compound	symmetry	system	method	remark	result
surface reaction CH₃CH₂OH* → CH₂CH₂OH* + H* on the (111) face of iridium at an initial methylcyclopentadienyl (MeCp) coverage of 1.9 nm⁻²	-	simulation cell of 1.61 nm² in the surface plane	RPBE//rev-vdW-DF2	not checked against measurements	reaction energy (each species adsorbed separately) 0.23 eV
AlN	-	Co incorporated on the Al sublattice, charge 0, spin 2, about Cs symmetry, nucleus: Al with 4 N at 1.88 to 1.90 Å, 3.12 Å from the atom with the most spin, mean of 2 alike	PBEsol on HSE06 geometries	not a gapped ground state in this method; the isotropic part lacks core polarization	isotropic ²⁷Al hyperfine coupling a 2.89 MHz; axial ²⁷Al hyperfine coupling b (A∥ = a + 2b) 0.74 MHz
amorphous InGaZnO_x (In/Ga/Zn molar ratio 1/3/2)	-	O atom (bonded to 1 In, 1 Ga and 2 Zn; 2.86 Å from the defect) at an O vacancy (charge +2; the missing O was bonded to 1 In and 2 Ga; nearest metals In at 2.2 Å, Ga at 2.4 Å, Ga at 2.8 Å, Ga at 2.9 Å and Zn at 3.0 Å)	HSE06 on r2SCAN geometries	such values missed their lab check; a learned potential made the glass	quadrupole coupling C_Q of ¹⁷O -2.48 MHz
oxygen vacancy (V_O) close to the interface between amorphous HfO₂ and amorphous SiO₂ (model 2)	-	1.2 Å into the amorphous SiO2 from interface 1, total charge 0, reaction: Si-Si + H2O → Si-OH + H-Si	r2SCAN+rVV10	one path at one site in one model; not checked against measurements	forward barrier 1.99 eV; reverse barrier 2.31 eV; reaction energy (final less initial state) -0.32 eV
reaction SiH₂Cl₂* → SiHCl₂* + H* on Si-terminated PtSi(011) (axes b < a < c) precovered with 15.8 Si per nm²	-	simulation cell of 1.58 nm² in the surface plane	RPBE//rev-vdW-DF2	not checked against measurements; the surface itself rearranges; the layer rearranges into a higher form than its reference, and a lower one may exist; the layer rearranges into a lower form than its reference; an adsorbed state may be short-lived; the search may have missed a lower arrangement of the layer	reaction energy (each species adsorbed separately) -1.07 eV
ordered In₀.₂₅Al₀.₇₅As	No. 215	B incorporated on the As sublattice, ordered compound, μi set to the pure elements	rev-vdW-DF2 with HSE06 band edges	not checked against measurements	formation energy with Fermi level in mid gap 2.45 eV; most stable charge with Fermi level in mid gap -2 e
amorphous InGaZnO_x (In/Ga/Zn molar ratio 2/1/1)	-	In atom (bonded to 6 O; 3.44 Å from the defect) at an O vacancy with one H 3.7 Å away (charge -1; as H on metal; the missing O was bonded to 1 In, 1 Ga and 1 Zn; the metals nearest to the vacant site are In at 2.2 Å, In at 2.6 Å, Ga at 3.3 Å, Zn at 3.6 Å and Ga at 3.8 Å)	r²SCAN	not checked against measurements; a learned potential made the glass; it may ionize in a larger cell; metals trap two of the electrons, and in HSE06 such forms are almost never as stable as charge +1; includes a lasting rearrangement of the glass; without the cell's charged background, about 0.2 eV higher per unit of positive charge; with the core hole its sign may differ	initial-state In 1s binding-energy shift (relative to its element's mean in the defect-free film) -0.16 eV; initial-state In 1s binding-energy shift (relative to the same atom without the defect) 0.05 eV
Si vacancy with added 4 H near the interface of pseudomorphic Si0.75Ge0.25 on Si(001)	-	Si₀.₇₅Ge₀.₂₅ side of interface 1, d = 3.4 Å	r²SCAN	one site in one model; a nearby site is lower; a lower state of another sort isn't counted; not checked against measurements	binding energy (positive if bound) relative to 4 separate atoms of interstitial H 8.3 Å into the Si0.75Ge0.25 (Fermi level at the VBM of Si0.75Ge0.25) 7.76 eV